Computed values

YbHgSn [P63mc], element: Hg | r²SCAN, harmonic | root-mean-square displacement of Hg along one axis at 298 K by r2SCAN 0.126 Å